Simulation summary

Compound; Space group; System; Functional; Remark; Result
O vacancy in an a-Al2O3 stack contacted on both sides by TiN(001) electrodes; -; in amorphous Al2O3, 3.8 Å from the outermost electrode layer at interface 1, site with 3 Al nearest neighbours, areal density 8.6×10¹³ cm⁻²; LAK; "one site in one model; includes a wider rearrangement of the stack; not checked against measurements"; scavenging energy to move this site's O into the electrode (negative if favourable), on an inner site of the electrode's N, which is pushed towards the interface or into it 5.73 eV
a free-standing (111) film of 5 cation layers cut from monoclinic (P21/c) Hf0.5Zr0.5O2; -; Hf and Zr in alternate planes, with 3 HCl taken up on each face per 49 Å² cell; PBEsol on r2SCAN+rVV10 geometries; not checked against measurements; "E_surf (mean of both faces, relative to the crystal and free HCl at 0 K) -0.01 J/m^2; energy above the monoclinic bulk (space group P21/c), with HCl referenced to the free molecule at 0 K -3.3 meV per cation"
O-vacancy defect near the interface between HfSiO4 and Si(001); -; within the amorphous HfSiO4 layer adjoining the upper (001) silicon surface, at a distance of 0.8 Å from interface 1, 2 Si in the site's first shell; hybrid DFT (HSE06); "one site in one model; shallow levels aren't counted; a nearby site is lower; a lower state of another sort isn't counted"; thermodynamically stable charge state across the entire band gap of Si 0.00 e
rock-salt CaO with 4 Mg for Ca in 16 formula units; -; one quasi-random cell, stress-free, space group Cm, pseudocubic axes a ≤ b ≤ c; DFT-LDA; the same calculation in r2SCAN+rVV10 missed its lab check; "frequency of the soft mode polarized along a 242 cm^-1; frequency of the soft mode polarized along b 242 cm^-1; soft-mode frequency along the c axis 75 cm^-1; fraction of the a-axis ionic permittivity due to the soft mode 0.11; soft-mode dielectric strength normalised to the sum over all polar phonons (E ∥ b) 0.11; ratio of the soft-mode dielectric strength to the ionic permittivity along c 0.62"
wurtzite AlN; P63mc; Ta on Al's site, charge +1, 1 unpaired electron, no free-carrier scattering, 1e20 defects/cm³, averaged over directions; PBEsol (partly with r2SCAN force constants) + T-matrix and Boltzmann transport; "the same calculation in r2SCAN missed its lab check on dopants that give free carriers; the defect's scattering is probably a little low; leaves out scattering by the defect's spin or reorientation; from a small supercell, whose images affect the defect strongly; the force constants are rough; sensitive to a small gap between the defect's levels"; "reduction in lattice thermal conductivity at 300 K 70 %; additional thermal resistivity at 300 K 7.4 m K/kW"
reaction Ir(CH2CHCH2)(CO)3(g) + HCHO(g) → Ir(s) + CH2CCH2(g) + 4 CO(g) + 3/2 H2(g); -; -; rev-vdW-DF2; this method missed its lab check, putting depositions too far uphill; "reaction energy from total electronic energies 3.67 eV; reaction free energy ΔG(T = 200 °C, pi = 1 bar for each gas) 0.21 eV; reaction free energy ΔG(T = 300 °C, pi = 1 bar for each gas) -0.41 eV; reaction free energy ΔG(T = 400 °C, pi = 1 bar for each gas) -1.02 eV"
reaction AlI* → Al* + I* on Al/Cu-terminated η2-CuAl(001) (axes b < c < a); -; -; r2SCAN+rVV10//rev-vdW-DF2; the same calculation in rev-vdW-DF2 missed its lab check; "forward activation barrier from the adsorbed reactant 0.25 eV; apparent activation energy relative to the gas-phase reactant -2.11 eV"
wurtzite Ga0.67Sc0.33N(0001) sandwiched between short-circuited Ti-terminated TiB2(0001) electrodes; -; N = 8 cation planes, zigzag-chain ordering of the minority cation, TiB2 (AlB2 type) strained to the film, monodomain; spin-polarized r2SCAN+rVV10 on geometries relaxed without spin; "the same calculation in r2SCAN+rVV10 missed its lab check; the electrode is strained by up to 5.3%; an interface reacted; rough, as the potential in the film isn't linear; includes any change in the interface's bonding"; change in electron Schottky barrier height on polarization reversal (P away from minus toward the electrode) -0.40 eV